First-principles data

compound & symmetry & system & method & remark & result \\
\hline
HfO$_{2}$ with the monoclinic P21/c structure, Mg acceptors on 3.12% of the cation sublattice, O-site vacancies (1.56%) providing charge compensation & - & coherent with the (001) plane of the polar phase at 0% biaxial strain, in its own most stable orientation, one SQS supercell (Hf$_{31}$MgO$_{63}$) & PBEsol & not checked against measurements & minimum pseudocubic lattice parameter 5.015 Å; second-longest pseudocubic lattice parameter 5.221 Å; longest edge of the pseudocubic cell 5.262 Å \\
an extra Ca atom in amorphous Si3N4 & - & charge 0, mean over cells' lowest sites & r²SCAN+rVV10 on r²SCAN geometries & not checked against measurements; a learned potential made the glass; the guest binds to a flaw of the glass in some cells & solution energy relative to bulk Ca -2.25 eV; E$_{sol}$ (ref. free Ca atom) -4.48 eV \\
step in which adsorbed Al(CH3)2Cl2 and adsorbed RuCl3 react to give adsorbed Ru(CH3)Cl3 and adsorbed Al(CH3)Cl2 on Al-terminated RuAl(100) & - & - & harmonic transition-state theory on RPBE//rev-vdW-DF2 & the barrier may be far too high, as the path may not begin at the reactant's lowest pose; only an estimate, as no saddle converged & log10 of the reverse reaction rate per site in s⁻¹ at unit coverages and 300 °C -1.5 \\
the gas-phase dissociation BCl2(OMe) → BCl(OMe) + Cl & - & - & ωB97M-V//ωB97X-D3(BJ) & not checked against measurements & bond cleavage energy at 0 K 5.24 eV \\
interstitial O in the stack Mo(110)/amorphous SiO$_{2}$/Mo(110), with 1.8 additional O/nm² & - & distance to the outermost electrode plane 1.2 Å, interface 1, sheet density 8.9×10¹³ cm⁻² & r2SCAN & one site in one model; not checked against measurements & E$_{form}$ (E$_{F}$ = electrode Fermi level, μ referenced to molecular O$_{2}$) -4.13 eV \\
tetragonal CaCu$_{2}$Si$_{2}$ & No. 139 & - & PBEsol + Boltzmann transport & the same calculation in r2SCAN missed its lab check & electron mean free path λ along a at 295 K, from the ρλ product and the phonon-limited resistivity 14.7 nm; electron mean free path in the c direction at 295 K, as the ρλ product over the electron-phonon resistivity 14.5 nm; current-weighted electron MFP along a at 295 K 15.4 nm; current-weighted electron MFP along c at 295 K 15.0 nm \\
SiH2OCH(CH3)2 adsorbed on Si/Ti-terminated C54-TiSi2(131) (axes a < b < c) & - & - & rev-vdW-DF2 & this method missed its lab check & formation energy relative to CH$_{4}$(g), H$_{2}$O(g), SiH$_{4}$(g) and H$_{2}$(g) -0.76 eV \\
a-GaZnO (Ga:Zn = 1:5) & - & Zn atom (bonded to 4 O; 2.50 Å from the defect) at interstitial H (charge -1; as a hydroxyl; nearest metals Zn at 2.5 Å, Zn at 2.6 Å, Zn at 2.7 Å, Zn at 3.0 Å and Zn at 3.0 Å) & r2SCAN & such values missed their lab check; a learned potential made the glass; it may ionize in a larger cell; metals trap two of the electrons, and in HSE06 such forms are almost never as stable as charge +1; the sign means little, as η is near 1 & ⁶⁷Zn quadrupolar coupling constant C_Q -31.4 MHz; η (EFG) 0.90 \\